Simulation summary

## reaction Zn(hfac)* → Zn* + hfac* on Ru(0001), hfac: hexafluoroacetylacetonate
optB88-vdW//rev-vdW-DF2 results
remark: this method puts whole depositions too far uphill
reaction energy E_rxn, non-interacting separate adsorbates: -0.09 eV

## the reaction CH2CCH* + O* → CH2CC* + OH* on Mo(111)
RPBE//rev-vdW-DF2 results
remark: not checked against measurements
reaction energy E_rxn, non-interacting separate adsorbates: 0.02 eV